r²SCAN molecular dynamics gives one impact of a neutral 50 eV Ar atom on β-Si3N4(0001) with 6.0 NH2 and 6.0 NH per nm² (incident along the normal, on a line that passes 1.55 Å from H 0.1 Å above the top and 0.40 Å from H 0.8 Å below the top, slab at 0 K) (remark: one trajectory, not a mean) a greatest depth of the Ar (below the host's highest atom, negative above it) of 1.86 Å, a closest approach of the projectile to any H atom of 1.32 Å, a closest approach of the projectile to any N atom of 1.51 Å, a closest approach of the projectile to any Si atom of 1.93 Å, a greatest recoil energy of any of the slab's Si atoms of 4.58 eV and a greatest recoil energy of any of the slab's N atoms of 13.91 eV.
r²SCAN+rVV10 predicts that hexagonal BN (boron nitride) [P63/mmc] (layered hexagonal structure, in shear on (10-10) along [-12-10], other stresses relaxed) (remark: past the first instability in r2SCAN+rVV10) has a gap between the layers (at 3.5% shear strain) of 3.262 Å, a gap between the layers (at 7% shear strain) of 3.258 Å, a gap between the layers (at 10.5% shear strain) of 3.248 Å, a gap between the layers (at 14% shear strain) of 3.240 Å, a gap between the layers (at 17.5% shear strain) of 3.231 Å and a gap between the layers (at 21% shear strain) of 3.218 Å.
r²SCAN gives a Zr-for-In substitution (Zr(In)) in InP (indium phosphide) (in its lowest form at each charge) an isotropic principal value of the elastic dipole (positive if it expands the crystal) (charge +1, Fermi level at the valence band top) of 1.6 eV.
B3LYP-D4/C-PCM gives the intermediate in the aqueous cleavage of the Si-C bond of Si(OH)F2-CH3 (a cluster model of a low-k organosilicate) by water (helped by ethylenediamine) (3 further explicit waters, etchant at 1 mol/L, associative path; at this point: adduct) a Si-C distance (bond to the leaving group) of 1.874 Å.
r²SCAN+rVV10 predicts that an N atom (in H3N2; bonded to 2 H and N, and to Ti of the surface) of the adsorbed product of the step N2H4 → NHNH2* + H* (N2H4 dissociates at a bond to H) on clean (110) face of TiO2 in the rutile structure (coverage 0.87 per nm²) (remark: the product may have lower forms) has a bond length N-H of 1.02 Å, a bond length N-N of 1.45 Å, a bond length N-Ti (to the surface) of 2.29 Å and a height above the adsorbate-free surface's top heavy atom of 0.8 Å.
rev-vdW-DF2 predicts that an ordered monolayer of the phosphonic acid C11H23O3P (R-PO(OH)2 → RPO3H* + H*, R = undec-10-enyl, H* on a surface anion) on clean rutile SnO2(110) slab (4.66 molecules per nm², 2 per cell) (remark: this kind of calculation missed its lab check; sensitive to the slab's thickness; such tilts were far too large; not every molecule is bonded to the surface; protons moved, so the layer isn't quite the equation's product) has a mean tilt of the tails from the surface normal of 37 degrees.
rev-vdW-DF2 predicts that the reaction SiF2I2* → SiF2I* + I* on Ni/Si-terminated NiSi(010) (axes b < a < c) (remark: this method missed its lab check) has an activation barrier from the adsorbed reactant of 0.11 eV and an energy of the transition state relative to the gas-phase reactant of -0.53 eV.
rev-vdW-DF2 predicts that the reaction Ru(cymene)(chd)* → Ru(cyclo[C(C(CH3)2)CHCHC(CH3)CHCH])(chd)* + H* on Ru(0001) precovered with 7.5 O per nm² (1.59 nm² cell, chd: 1,3-cyclohexadiene, cymene: p-cymene) (remark: this method missed its lab check on clean surfaces' barriers; includes a transfer of charge that depends on the cell, and is probably overstated) has an activation barrier from the adsorbed reactant of 0.68 eV.
RPBE on rescaled r²SCAN geometries gives an additional H atom in a-Cu60Zr40 (in one cell, at the highest saddle of the easiest endless path, with nearby atoms Cu 1.62, Zr 1.97, Zr 1.98, Zr 2.46 Å away, without zero-point energy) (remark: the same calculation in r2SCAN missed its lab check on diffusion barriers; for H in metallic glasses such barriers are mostly above the measured ones; a learned potential made the glass) an activation energy of permeation (per atom, from H2 gas) of 0.09 eV and an activation energy of diffusion of 0.75 eV.
PBEsol on rescaled r²SCAN geometries predicts that a Cl interstitial defect (Cl(i)) in tetragonal IrO2 (iridium oxide) [P42/mnm] (Cl takes a site of O and pushes that atom out, under 1 bar each of HCl and H2, if no compound forms) (remark: not checked against measurements) has a log10 of the solubility in Cl atoms per host atom (100 °C) of -98.9, a log10 of the solubility in Cl atoms per host atom (400 °C) of -56.8 and a log10 of the solubility in Cl atoms per host atom (800 °C) of -37.2.
rev-vdW-DF2//r²SCAN+rVV10 gives a neutral Te atom on Ge's site in clean Ge(001)-(2×1) (1.28 nm² cell) (remark: r2SCAN+rVV10 missed its lab check; includes a rearrangement of the surface; may include the trapping of the dopant's carrier) a segregation energy from the ninth atomic layer to the top atomic layer (negative if favourable) of -2.79 eV.
HSE06 gives interstitial C near the interface of nitrided SiO2 on the polar faces of 4H-SiC (0.6 Å into the amorphous SiO2 from interface 2, the C face, (000-1), of 4H-SiC against nitrided SiO2, bonded to 1 C + 1 O at charge +2, bonded to 1 C + 1 O + 1 Si at charge -2) (remark: one site in one model; one charge is only metastable; includes a wider rearrangement of the stack; the defect moves or rebonds away from this site; this method missed its lab check; includes rebonding) a vertical level above valence band of 4H-SiC (charge -1 to 0) of 1.76 eV, a relaxation energy after the vertical transition (charge -1 to 0) of 1.43 eV and a mass-weighted displacement ΔQ between the charge states (0/-1) of 16.0 amu^½ Å.
DD-RSH-CAM gives a vanadium-for-Hf substitution in tetragonal HfSiO4 (hafnium silicate) [I41/amd] (remark: this method missed its lab check on levels) an emission width at 300 K (hole capture at charge -2) of 0.76 eV.
HSE06 gives substitutional Pt (Pt(Ge)) in Ge (germanium) (in its lowest form at each charge) (remark: the spin is unsure) a change in formation energy at a hydrostatic volume change of -1.5% (charge -1, Fermi level at the valence band top) of -5 meV, a change in formation energy at a hydrostatic volume change of +1.5% (charge -1, Fermi level at the valence band top) of 2 meV, a change in formation energy at -2% biaxial strain in the (001) plane in the most favourable orientation (charge -1, Fermi level at the valence band top) of -319 meV, a change in formation energy at +2% biaxial strain in the (001) plane in the most favourable orientation (charge -1, Fermi level at the valence band top) of -383 meV, a change in formation energy at -1% strain under uniaxial stress along [110] in the most favourable orientation (charge -1, Fermi level at the valence band top) of -119 meV and a change in formation energy at +1% strain under uniaxial stress along [110] in the most favourable orientation (charge -1, Fermi level at the valence band top) of -137 meV.
r²SCAN on PBEsol geometries gives amorphous Ru60Si15O25 (melt-quenched) (remark: its elements have begun to separate, so it may depend on the cell's size; not fully relaxed; a learned potential made the glass) a rough share of the projected density of states at the Fermi level (on Ru) of 97 %, a rough share of the projected density of states at the Fermi level (on Si) of 0.0 % and a rough share of the projected density of states at the Fermi level (on O) of 2 %.
LAK on r²SCAN geometries predicts that an O atom (bonded to 1 In and 2 Ga; 3.96 Å from the defect) at interstitial H (charge +1; as a hydroxyl; nearest metals Ga at 2.6 Å, In at 2.7 Å, In at 2.8 Å, In at 2.8 Å and Ga at 3.1 Å) in amorphous InGaO_x (In/Ga = 2/1) (remark: such values missed their lab check; a learned potential made the glass) has a quadrupole coupling C_Q of ¹⁷O of 2.92 MHz.
r²SCAN gives interstitial Al in Mo3Si [Pm-3n] (remark: not checked against measurements; it pushes an atom of Si off its site) a solution energy (against bulk Al) of 6.03 eV.
HSE06 on r²SCAN geometries gives a Ga atom (bonded to 5 O at 1.83 to 2.04 Å) in amorphous In-Ga-Zn-O (In:Ga:Zn = 2:3:1) (defect-free, quenched sample 5) (remark: such values missed their lab check; a learned potential made the glass) a quadrupole coupling C_Q of ⁷¹Ga of -13.8 MHz.
r²SCAN gives an O atom (bonded to 1 In and 3 Zn; 2.70 Å from the defect) at an O vacancy holding one H (charge +1; as H on metal; the missing O was bonded to 3 In and 1 Zn; nearest metals In at 2.2 Å, In at 2.5 Å, Zn at 2.5 Å, In at 2.5 Å and In at 3.0 Å) in amorphous In-Ga-Zn oxide (In:Ga:Zn = 1:3:6) (remark: such values missed their lab check; a learned potential made the glass) a quadrupole coupling C_Q of ¹⁷O of -2.32 MHz and a field-gradient asymmetry η of 0.75.
r²SCAN predicts that a freestanding 0.47-nm-thick (110)-oriented thin film of cubic TaN (tantalum nitride) [Fm-3m] (3 atomic layers) (remark: magnetic here, unlike the bulk, perhaps spuriously) has a relaxed interlayer spacing (layers 1 and 2 from the top) of 1.464 Å and a relaxed interlayer spacing (layers 2 and 3 from the top) of 1.464 Å.
LDA gives ZrO2:Tm (Pca2₁, 6.25% cation-site substitution, 1.56% of O sites vacant for charge balance) (stress-free, one quasi-random Zr30Tm2O63 cell) (remark: not checked against measurements) a lattice constant a of 5.218 Å, a lattice constant b of 5.029 Å and a lattice constant c of 5.056 Å.
r²SCAN predicts that substitutional Zn paired with substitutional Te (Zn(Si)–Te(Si)) in Si (silicon) (in its lowest form at each charge) has a lowest principal value of the elastic dipole (positive if it expands the crystal) (charge +1, Fermi level at the valence band top) of 4.4 eV, a middle principal value of the elastic dipole (positive if it expands the crystal) (charge +1, Fermi level at the valence band top) of 10.4 eV and a highest principal value of the elastic dipole (positive if it expands the crystal) (charge +1, Fermi level at the valence band top) of 11.5 eV.
r²SCAN predicts that an O atom (bonded to 2 In and 1 Ga; 2.48 Å from the defect) at an O vacancy holding two H (charge 0; as two H on metals; the missing O was bonded to 3 In and 1 Ga; nearest metals In at 2.1 Å, Ga at 2.2 Å, In at 2.4 Å, In at 2.4 Å and Ga at 3.7 Å) in amorphous In-Ga-Zn-O (In:Ga:Zn = 3:2:1) (remark: such values missed their lab check; a learned potential made the glass) has a quadrupole coupling C_Q of ¹⁷O of 4.99 MHz and a field-gradient asymmetry η of 0.48.
HSE06-D3(BJ)//r²SCAN+rVV10 gives the reaction Al(HCOO)2* + F* + HCOOH(g) → Al(HCOO)3* + HF(g) at a top Al atom (originally bonded to 6 F) on α-AlF3(01-12) at its sixfold-coordinated site (1.92 nm² cell) (remark: not checked against measurements; a state may be metastable) a reaction energy of the ligand's uptake of 0.28 eV.